At the GGA-PBEsol level, GaMnPt (P63/mmc, #194) (-1% uniaxial strain along [1-100]) shows a mean ε_trans of 0.375 %.

According to GGA-PBEsol, GaO6Pb2Sb (P4/mmm, #123) (+0.75% uniaxial strain along [110]) has a mean ε_trans of -0.201 %.

According to GGA-PBE, Hf5N6Zr (P-62m, #189) (+0.75% uniaxial strain along [0001]) has a mean ε_trans of -0.138 %.

According to GGA-PBE, CdSnTe4Tl2 (I-42m, #121) (+0.75% uniaxial strain along [110]) has a mean ε_trans of -0.171 %.

At the GGA-PBE level, SSe2Te2Zn5 (R3m, #160) (+1.2% uniaxial strain along [11-20]) shows a mean ε_trans of -0.332 %.

According to GGA-PBE, Mg6S7Zn (R-3m, #166) (+1.5% uniaxial strain along [0001]) has a mean ε_trans of -0.305 %.

At the GGA-PBEsol level, MgO2Zn (P-6m2, #187) (-0.8% uniaxial strain along [0001]) shows a mean ε_trans of 0.248 %.

According to GGA-PBE, R8 Si (-0.5% uniaxial strain along [0001]) has a mean ε_trans of 0.090 %.

According to GGA-PBE, HfO6Pb2Sn (R3m, #160) (-3% uniaxial strain along [11-20]) has a mean ε_trans of 0.923 %.

According to GGA-PBE, Al2InO6Sc (R3, #146) (-3% uniaxial strain along [0001]) has a mean ε_trans of 0.524 %.

According to GGA-PBEsol, STeZn2 (P3m1, #156) (-2.25% uniaxial strain along [1-100]) has a mean ε_trans of 0.659 %.

At the r2SCAN meta-GGA level, GeMg2O4 (P-3m1, #164) (+1.6% uniaxial strain along [11-20]) shows a mean ε_trans of -0.388 %.

At the GGA-PBE level, Co5Gd (P6/mmm, #191) (-3% uniaxial strain along [0001]) shows a mean ε_trans of 1.275 %.

According to GGA-PBE, FeNi5 (P-3m1) (+1.2% uniaxial strain along [0001]) has a mean ε_trans of -0.259 %.

At the GGA-PBE level, Ge6Mn6Sc (P6/mmm, #191) (+1% uniaxial strain along [1-100]) shows a mean ε_trans of -0.203 %.

At the GGA-PBEsol level, GaAlNAs (P3m1) (+1.2% uniaxial strain along [11-20]) shows a mean ε_trans of -0.357 %.

According to GGA-PBEsol, Bi2Ca4O (I4/mmm, #139) (-3% uniaxial strain along [001]) has a mean ε_trans of 0.673 %.

At the GGA-PBEsol level, B6O (R-3m, #166) (+0.8% uniaxial strain along [1-100]) shows a mean ε_trans of -0.124 %.

At the GGA-PBE level, GeSn (I-4m2, #119) (+2.4% uniaxial strain along [110]) shows a mean ε_trans of -0.573 %.

According to GGA-PBEsol, Mo4N6WZr (P3m1, #156) (+1.2% uniaxial strain along [1-100]) has a mean ε_trans of -0.287 %.

At the r2SCAN meta-GGA level, CNVW (R3m, #160) (-1% uniaxial strain along [0001]) shows a mean ε_trans of 0.246 %.

According to GGA-PBEsol, MgO (P42/mnm, #136) (-1% uniaxial strain along [001]) has a mean ε_trans of 0.433 %.

According to PBE+D3(BJ), Se8Sn3Ti (P-3m1, #164) (+1% uniaxial strain along [1-100]) has a mean ε_trans of -0.324 %.

According to GGA-PBE, Fe3O6Te (R3, #146) (+1.5% uniaxial strain along [0001]) has a mean ε_trans of -0.591 %.

At the GGA-PBEsol level, MoN5Ti4 (R-3m, #166) (+3% uniaxial strain along [0001]) shows a mean ε_trans of -0.876 %.

According to GGA-PBEsol, CoOPdSe (R3m, #160) (-0.75% uniaxial strain along [0001]) has a mean ε_trans of 0.365 %.

According to GGA-PBEsol, Ge3Ti5 (P63/mcm, #193) (-1.5% uniaxial strain along [0001]) has a mean ε_trans of 0.212 %.

According to r2SCAN meta-GGA, MoN2V (P-3m1, #164) (+3% uniaxial strain along [0001]) has a mean ε_trans of -0.685 %.

According to GGA-PBEsol, FeMnO6Sb2 (R3, #146) (+1% uniaxial strain along [0001]) has a mean ε_trans of -0.068 %.

At the GGA-PBEsol level, CdSe2Zn (P3m1, #156) (-1% uniaxial strain along [1-100]) shows a mean ε_trans of 0.327 %.

At the GGA-PBEsol level, InAlAsSb (P3m1) (-0.5% uniaxial strain along [11-20]) shows a mean ε_trans of 0.135 %.

At the GGA-PBE level, CdMn2Te4Zn (R3m, #160) (+1.6% uniaxial strain along [11-20]) shows a mean ε_trans of -0.538 %.